{"formula": "the reaction MoH2Cp2* → MoH2(Cp)* + (Cp)* on Mo(110) precovered with 11.4 O per nm²", "case": "1.75 nm² cell", "xc": "RPBE//rev-vdW-DF2", "remark": "the layer has a lower arrangement that the search missed; the barrier may be far too high, as the path may not begin at the reactant's lowest pose", "ETS − E(gas-phase reactant) [eV]": 2.73}
{"formula": "surface reaction N2H4(ad) → NH2NH(ad) + H(ad) on ethylbenzene-modified Ru(0001) (1.3 molecules nm⁻²)", "case": "1.59 nm² cell, PhEt: ethylbenzene", "xc": "optB88-vdW//rev-vdW-DF2", "remark": "the same calculation in rev-vdW-DF2 missed its lab check on clean surfaces' barriers; any barrier to entering the layer is left out", "ETS − E(gas-phase reactant) [eV]": -0.42}